According to rev-vdW-DF2, the reaction SiCl2F2* → SiCl2F* + F* on Si-terminated HfSi(210) (axes b < c < a) (remark: DFT didn't follow the whole path) has a F-Si distance in the transition state (breaking bond) of 1.67 Å, a magnitude of the transition state's imaginary frequency (rigid slab) of 107 cm-1, a net Bader charge on the adsorbate in the transition state of -0.31 e and a zero-point correction to the forward barrier of -0.03 eV.